According to PBEsol, In<sub>3</sub>Se<sub>2</sub> (R-3m, No. 166) has a DOS within ~0.2 eV of E<sub>F</sub> of 0.290 states/eV per atom.
According to OFR2, rutile tungsten(IV) oxide (biaxially strained by -1% in the (100) plane) has a DOS within ~0.2 eV of E<sub>F</sub> of 0.283 states/eV per atom, a total energy per atom referenced to zero strain of 2.730 meV atom⁻¹ and an average in-plane normal stress (+ tensile, − compressive) of -3.817 GPa.
At the rVV10 level, Ir2ZnAl (Pm-3m) (remark: doubtful) shows a DOS within ~0.4 eV of E<sub>F</sub> of 0.266 states/eV per atom.
At the r2SCAN level, Bi<sub>12</sub>HfO<sub>20</sub> (I23, No. 197) shows a volume of 16 Å³ per atom.